BaBi2ZrO6 (R-3) (pressurized to 1.5 GPa) was studied in HISS+SOC, where its theoretical energy band gap equals 4.0 eV.

BaPb3-type yttrium trialuminide was studied in r²SCAN, where its phonon-induced electrical resistivity parallel to the basal plane at 300 K equals 20.63 μΩ cm, its phonon resistivity ρph parallel to c at T = 300 K equals 16.71 μΩ cm, its λep equals 0.297 and its mean free path of electrons at 300 K equals 10.73 nm.